Simulation summary

Compound & Space group & System & Method & Remark & Result & observed \\
\hline
tetragonal germanium dioxide & - & at 6 GPa & PBE+SOC & - & electron band mass 0.25 m_e & - \\
MgHg4S5 & I-4 & - & PET-MAD-S 1.6 (machine-learned potential) & - & enthalpy of formation -0.5 eV/atom & - \\
IrPt$_{3}$Si$_{4}$ & No. 6 & - & PET-OMat-S (machine-learned potential) & - & frequency of the lowest Γ-point optical mode (negative values denote imaginary frequencies) 28.06 cm⁻¹ & - \\
Sb$_{2}$Hf$_{2}$O$_{7}$ & No. 227 & - & RPBE & - & calculated E$_{gap}$ 2.3 eV & - \\
In$_{2}$GaSb$_{3}$ & No. 156 & - & PBE+D3(BJ) & without LO-TO splitting & maximum zone-center phonon frequency (no LO-TO splitting) 221 cm⁻¹ & - \\
NiSi & Pmmn & - & r2SCAN+rVV10 & - & density of electronic states g(E) within roughly 0.2 eV on either side of the Fermi level 0.254 states/eV per atom; Fermi-surface average of v$_{F}$ 6.180 10⁵ m/s & - \\
pyrite-type nickel diarsenide & No. 205 & - & DFT-PBEsol & - & density of electronic states g(E) within roughly 0.4 eV on either side of the Fermi level 0.297 states/eV per atom & - \\
ScTaO4 & Pnc2 & +1.6% uniaxial strain along [001], other dimensions held & MACE-MPA-0 (machine-learned potential) & without LO-TO splitting & maximum zone-center phonon frequency (no LO-TO splitting) 813 cm⁻¹ & - \\
Se & C2/m & at 2 GPa & DFT (LDA) & - & calculated E$_{gap}$ 0.0 eV & Se (P3121) at ambient pressure: band gap = 1.8 eV (298 K) \\
AuSbS2 & C2/c & - & DFT-HSE06 & - & calculated E$_{g}$ (direct) 2.355 eV & - \\
B2 ruthenium aluminide & - & - & DFT (LDA) & - & density of electronic states g(E) within roughly 0.2 eV on either side of the Fermi level 0.757 states/eV per atom; Fermi-surface average of v$_{F}$ 5.804 10⁵ m/s & - \\
ordered PbS$_{0.5}$Te$_{0.5}$ & No. 156 & - & DFT-PBEsol & - & enthalpy of formation -0.4 eV/atom & - \\
La3Ni2Sn7 & Cmmm & - & DFT-PBE & - & magnetic moment 0.0 μ_B/atom & - \\
W$_{3}$VS$_{8}$ & No. 25 & +2.4% shear strain between [001] and [100] & GFN1-xTB (tight binding) & - & density of electronic states g(E) within roughly 0.4 eV on either side of the Fermi level 0.383 states/eV per atom; E$_{strained}$ − E$_{unstrained}$ 1.960 meV/atom; shear stress component 1.577 GPa & - \\
MgCrO$_{2}$ & No. 166 & - & PET-OMat-S (machine-learned potential) & not the ground state; without LO-TO splitting & maximum zone-center phonon frequency (no LO-TO splitting) 507 cm⁻¹ & - \\
LiInPI & No. 160 & at 1 GPa & DFT-PBEsol & - & lattice parameter along the a axis 4.024 Å; cell length c 20.17 Å; volumetric mass density 4.925 g/cm³; mean NN distance 2.690 Å; shortest P nearest-neighbour distance 2.526 Å; maximum distance from P to its first-shell neighbors 2.526 Å & - \\
ordered Sc$_{0.875}$Ga$_{0.125}$N & No. 10 & - & PET-OMat-S (machine-learned potential) & without LO-TO splitting & maximum zone-center phonon frequency (no LO-TO splitting) 650 cm⁻¹ & - \\
ZrTiIr4 & F-43m & - & PET-OMAD-S (machine-learned potential) & - & enthalpy of formation -0.5 eV/atom & - \\
ordered Sc$_{0.5}$Ga$_{0.5}$N & No. 123 & - & DFT-PBEsol & - & C$_{44}$ 155.6 GPa & - \\
Nb$_{4}$CP$_{3}$ & No. 47 & at 20 GPa & DFT-PBEsol & - & volume per atom 14 Å³ per atom & - \\
Pd$_{5}$SiSn & No. 160 & - & DFT-PBE & - & volume per atom 17 Å³ per atom & - \\
ordered MgGe$_{0.5}$Si$_{0.5}$N$_{2}$ & No. 7 & +2.25% uniaxial strain along [100] & PBE0 & - & calculated E$_{gap}$ 5.7 eV & - \\
Al3PAs2 & P3m1 & - & revPBE+D3(BJ) & - & volume per atom 21 Å³ per atom & - \\
GaIn6As5Sb2 & R3m & - & PET-MAD-S 1.6 (machine-learned potential) & - & G$_{VRH}$ 23.56 GPa; Young's modulus E in the Hill approximation 61.33 GPa; C$_{11}$ 84.98 GPa; C$_{12}$ 35.03 GPa; C$_{13}$ 31.27 GPa; C$_{33}$ 99.61 GPa & - \\